## CdGeAs₂(101)/CdSnP₂(101) heterojunction, fit 2
r²SCAN+rVV10 with HSE06 band edges results
remark: not checked against measurements
ΔEv (CdGeAs₂ relative to CdSnP₂): 0.44 eV
ΔEc (CdGeAs₂ relative to CdSnP₂): -0.31 eV

## film of ScPt on H-terminated diamond(100)
r²SCAN results
interfacial energy: 1.81 J m⁻²

## substitutional Al on the Si site at the C49-TiSi₂(021)/Si(110) interface, 1.19×10¹⁴ per cm²
r²SCAN results
remark: an idealized interface; this method failed its lab check
electron SBH: 0.52 eV
hole barrier height: 0.26 eV

## NiTe₂(0001)/KLaS₂(0001) stack
r²SCAN+rVV10 with HSE06 band edges results
remark: this method failed a lab check: a barrier's change between two metals on one substrate
Schottky barrier Φn: 3.10 eV
Schottky barrier Φp: 0.35 eV

## film of MoPt₂Si₃ on SiGe(100)
r²SCAN results
interfacial energy: 0.51 J m⁻²

## InN(112̄0)/Mg₂SiO₄(101) junction
r²SCAN+rVV10 results
work per unit area to separate the interface into two free surfaces: 1.71 J m⁻²
shortest interatomic distance across the interface: 1.98 angstrom
interface dipole: 1.53 eV

## film of Nb₃Ga on 3C-SiC(100)
r²SCAN with HSE06 band edges results
remark: this method failed its lab check
Schottky barrier Φn: 0.60 eV
Schottky barrier Φp: 1.63 eV

## InGaO₃(112̄0)/InGaP₂(100) [zincblende (110)] junction
r²SCAN+rVV10 results
work per unit area to separate the interface into two free surfaces: 1.15 J m⁻²
shortest interatomic distance across the interface: 2.05 angstrom
interface dipole: -0.80 eV